| Formula | Case | Method | Remark | Isotropic hyperfine parameter a for ²⁷Al [MHz] | b(²⁷Al) = (A∥ − A_iso)/2 [MHz] |
|---|---|---|---|---|---|
| silicon | Al–Cr defect pair (Al_Si–Crᵢ), charge 0, spin 5/2, about C3v symmetry, nucleus: Al with 4 Si at 2.36 to 2.49 Å and 1 Cr at 2.51 Å, part of the defect, 2.51 Å from the atom with the most spin | HSE | the isotropic part lacks core polarization | -7.76 | 0.17 |
| anatase titania | Al replacing Ti (AlTi), charge +1, spin 1, about Cs symmetry, nucleus: Al with 6 O at 1.87 to 2.06 Å, part of the defect, 1.98 Å from the atom with the most spin | DD-PBE0 on HSE06 geometries | a lower, rearranged state exists; the isotropic part lacks core polarization | -15.1 | -0.50 |